Calculated properties

[RPBE//rev-vdW-DF2] surface reaction CH3OH_ads → CH2OH_ads + H_ads on single-crystal Mo(111): activation barrier from the adsorbed reactant = 0.92 eV, energy of the transition state relative to the gas-phase reactant = 0.53 eV
[optB88-vdW//rev-vdW-DF2] reaction Ru(chd)(CO)* → Ru(chd)* + CO* on Ru(0001), chd: 1,3-cyclohexadiene (remark: the same calculation in rev-vdW-DF2 missed its lab check): activation barrier from the adsorbed reactant = 0.29 eV